DFT results

Task: estimate the DFT (r2SCAN) result for TiV2C2 in Immm.
Answer: root-mean-square displacement of carbon atoms along a at 298 K 0.056 Å, square root of the b-axis mean-square displacement of C at 298 K 0.057 Å and u_rms of C along c at 298 K 0.060 Å

Task: estimate the DFT (r2SCAN) result for Na3IrO4 in Cmmm.
Answer: root-mean-square displacement of oxygen atoms along a at 298 K 0.081 Å, square root of the b-axis mean-square displacement of O at 298 K 0.077 Å and u_rms of O along c at 298 K 0.073 Å

Task: estimate the DFT (r2SCAN) result for Ta2Ir2InSb in I-42d.
Answer: u_rms of Ta along c at 298 K 0.056 Å, r.m.s. amplitude of thermal vibration of Ta transverse to the c-axis at T = 298 K 0.056 Å, u_rms of Ir along c at 298 K 0.057 Å, r.m.s. amplitude of thermal vibration of Ir transverse to the c-axis at T = 298 K 0.057 Å, u_rms of In along c at 298 K 0.064 Å and r.m.s. amplitude of thermal vibration of In transverse to the c-axis at T = 298 K 0.065 Å

Q: What does r2SCAN+rVV10 give for Y3In3ZrTe8 in R-3m?
A: The u_rms of Te along c at 298 K is 0.110 Å and the r.m.s. amplitude of thermal vibration of Te transverse to the c-axis at T = 298 K is 0.104 Å.

Q: What does DFT (r2SCAN) give for LiHo3Ge2O8F2 in C2/c?
A: The root-mean-square displacement of fluorine atoms along a at 298 K is 0.096 Å, the square root of the b-axis mean-square displacement of F at 298 K is 0.095 Å and the u_rms of F along c at 298 K is 0.113 Å.

Q: What does r2SCAN+U give for YBiNi2O6 in R3?
A: The u_rms of Y along c at 298 K is 0.075 Å, the r.m.s. amplitude of thermal vibration of Y transverse to the c-axis at T = 298 K is 0.070 Å, the u_rms of Bi along c at 298 K is 0.062 Å, the r.m.s. amplitude of thermal vibration of Bi transverse to the c-axis at T = 298 K is 0.057 Å, the u_rms of Ni along c at 298 K is 0.072 Å and the r.m.s. amplitude of thermal vibration of Ni transverse to the c-axis at T = 298 K is 0.067 Å.

Task: estimate the DFT (r2SCAN) result for AlSiP3 in Pnma.
Answer: root-mean-square displacement of aluminum atoms along a at 298 K 0.074 Å, square root of the b-axis mean-square displacement of Al at 298 K 0.098 Å, u_rms of Al along c at 298 K 0.084 Å, root-mean-square displacement of silicon atoms along a at 298 K 0.075 Å, square root of the b-axis mean-square displacement of Si at 298 K 0.068 Å and u_rms of Si along c at 298 K 0.077 Å

Q: What does DFT (r2SCAN) give for Li2NbO3 in C2/m?
A: The root-mean-square displacement of oxygen atoms along a at 298 K is 0.079 Å, the square root of the b-axis mean-square displacement of O at 298 K is 0.077 Å and the u_rms of O along c at 298 K is 0.079 Å.

Q: What does DFT (r2SCAN) give for NASICON lithium titanium phosphate?
A: The u_rms of Li along c at 298 K is 0.133 Å, the r.m.s. amplitude of thermal vibration of Li transverse to the c-axis at T = 298 K is 0.327 Å, the u_rms of Ti along c at 298 K is 0.068 Å, the r.m.s. amplitude of thermal vibration of Ti transverse to the c-axis at T = 298 K is 0.069 Å, the u_rms of P along c at 298 K is 0.077 Å and the r.m.s. amplitude of thermal vibration of P transverse to the c-axis at T = 298 K is 0.065 Å.

Q: What does DFT (r2SCAN) give for GaSnO(BO3) in Pnma?
A: The root-mean-square displacement of boron atoms along a at 298 K is 0.078 Å, the square root of the b-axis mean-square displacement of B at 298 K is 0.065 Å, the u_rms of B along c at 298 K is 0.078 Å, the root-mean-square displacement of oxygen atoms along a at 298 K is 0.091 Å, the square root of the b-axis mean-square displacement of O at 298 K is 0.067 Å and the u_rms of O along c at 298 K is 0.085 Å.

Task: estimate the DFT (r2SCAN) result for Na5AuO4 in C2/m.
Answer: root-mean-square displacement of sodium atoms along a at 298 K 0.118 Å, square root of the b-axis mean-square displacement of Na at 298 K 0.112 Å, u_rms of Na along c at 298 K 0.120 Å, root-mean-square displacement of gold atoms along a at 298 K 0.083 Å, square root of the b-axis mean-square displacement of Au at 298 K 0.077 Å and u_rms of Au along c at 298 K 0.086 Å

Task: estimate the r2SCAN+U result for NiIrF6 in R-3.
Answer: u_rms of Ni along c at 298 K 0.082 Å, r.m.s. amplitude of thermal vibration of Ni transverse to the c-axis at T = 298 K 0.087 Å, u_rms of Ir along c at 298 K 0.073 Å, r.m.s. amplitude of thermal vibration of Ir transverse to the c-axis at T = 298 K 0.078 Å, u_rms of F along c at 298 K 0.113 Å and r.m.s. amplitude of thermal vibration of F transverse to the c-axis at T = 298 K 0.108 Å

Task: estimate the r2SCAN+U result for MgVO3 in Cmcm.
Answer: root-mean-square displacement of magnesium atoms along a at 298 K 0.076 Å, square root of the b-axis mean-square displacement of Mg at 298 K 0.082 Å, u_rms of Mg along c at 298 K 0.078 Å, root-mean-square displacement of vanadium atoms along a at 298 K 0.071 Å, square root of the b-axis mean-square displacement of V at 298 K 0.075 Å and u_rms of V along c at 298 K 0.068 Å

Q: What does r2SCAN+U give for BiMg2MnO6 in R3?
A: The u_rms of O along c at 298 K is 0.078 Å and the r.m.s. amplitude of thermal vibration of O transverse to the c-axis at T = 298 K is 0.072 Å.

Task: estimate the DFT (r2SCAN) result for chalcopyrite TlCuS2.
Answer: u_rms of Tl along c at 298 K 0.121 Å, r.m.s. amplitude of thermal vibration of Tl transverse to the c-axis at T = 298 K 0.117 Å, u_rms of Cu along c at 298 K 0.125 Å, r.m.s. amplitude of thermal vibration of Cu transverse to the c-axis at T = 298 K 0.129 Å, u_rms of S along c at 298 K 0.107 Å and r.m.s. amplitude of thermal vibration of S transverse to the c-axis at T = 298 K 0.106 Å

Task: estimate the r2SCAN+rVV10 result for Ba3NbP3O in Pnma.
Answer: root-mean-square displacement of phosphorus atoms along a at 298 K 0.114 Å, square root of the b-axis mean-square displacement of P at 298 K 0.113 Å, u_rms of P along c at 298 K 0.112 Å, root-mean-square displacement of oxygen atoms along a at 298 K 0.092 Å, square root of the b-axis mean-square displacement of O at 298 K 0.107 Å and u_rms of O along c at 298 K 0.109 Å

Q: What does r2SCAN+rVV10 give for Mg2Al2Se5 in P-3m1?
A: The u_rms of Mg along c at 298 K is 0.118 Å, the r.m.s. amplitude of thermal vibration of Mg transverse to the c-axis at T = 298 K is 0.111 Å, the u_rms of Al along c at 298 K is 0.101 Å, the r.m.s. amplitude of thermal vibration of Al transverse to the c-axis at T = 298 K is 0.098 Å, the u_rms of Se along c at 298 K is 0.099 Å and the r.m.s. amplitude of thermal vibration of Se transverse to the c-axis at T = 298 K is 0.098 Å.

Task: estimate the DFT (r2SCAN) result for K2CdPb in Cmcm.
Answer: root-mean-square displacement of potassium atoms along a at 298 K 0.199 Å, square root of the b-axis mean-square displacement of K at 298 K 0.204 Å, u_rms of K along c at 298 K 0.192 Å, root-mean-square displacement of cadmium atoms along a at 298 K 0.201 Å, square root of the b-axis mean-square displacement of Cd at 298 K 0.160 Å and u_rms of Cd along c at 298 K 0.166 Å

Q: What does DFT (r2SCAN) give for BaB12H12 (barium dodecahydro-closo-dodecaborate) in P31c?
A: The u_rms of Ba along c at 298 K is 0.122 Å, the r.m.s. amplitude of thermal vibration of Ba transverse to the c-axis at T = 298 K is 0.128 Å, the u_rms of B along c at 298 K is 0.130 Å, the r.m.s. amplitude of thermal vibration of B transverse to the c-axis at T = 298 K is 0.134 Å, the u_rms of H along c at 298 K is 0.184 Å and the r.m.s. amplitude of thermal vibration of H transverse to the c-axis at T = 298 K is 0.191 Å.

Task: estimate the r2SCAN+rVV10 result for NaAcPo2 in R-3m.
Answer: u_rms of Na along c at 298 K 0.168 Å, r.m.s. amplitude of thermal vibration of Na transverse to the c-axis at T = 298 K 0.178 Å, u_rms of Ac along c at 298 K 0.139 Å, r.m.s. amplitude of thermal vibration of Ac transverse to the c-axis at T = 298 K 0.108 Å, u_rms of Po along c at 298 K 0.125 Å and r.m.s. amplitude of thermal vibration of Po transverse to the c-axis at T = 298 K 0.120 Å

Task: estimate the DFT (r2SCAN) result for Cs2LiLa(BO3)2 in Pbcm.
Answer: root-mean-square displacement of lanthanum atoms along a at 298 K 0.079 Å, square root of the b-axis mean-square displacement of La at 298 K 0.088 Å, u_rms of La along c at 298 K 0.086 Å, root-mean-square displacement of boron atoms along a at 298 K 0.098 Å, square root of the b-axis mean-square displacement of B at 298 K 0.100 Å and u_rms of B along c at 298 K 0.096 Å

Q: What does DFT (r2SCAN) give for Cu9SbAs2S12 in I-42m?
A: The u_rms of S along c at 298 K is 0.097 Å and the r.m.s. amplitude of thermal vibration of S transverse to the c-axis at T = 298 K is 0.096 Å.

Task: estimate the DFT (r2SCAN) result for YAlWO6 in P-31c.
Answer: u_rms of Y along c at 298 K 0.064 Å, r.m.s. amplitude of thermal vibration of Y transverse to the c-axis at T = 298 K 0.081 Å, u_rms of Al along c at 298 K 0.077 Å, r.m.s. amplitude of thermal vibration of Al transverse to the c-axis at T = 298 K 0.062 Å, u_rms of W along c at 298 K 0.070 Å and r.m.s. amplitude of thermal vibration of W transverse to the c-axis at T = 298 K 0.055 Å

Q: What does r2SCAN+rVV10 give for La3CuSnSe7 in P63?
A: The u_rms of Se along c at 298 K is 0.104 Å and the r.m.s. amplitude of thermal vibration of Se transverse to the c-axis at T = 298 K is 0.097 Å.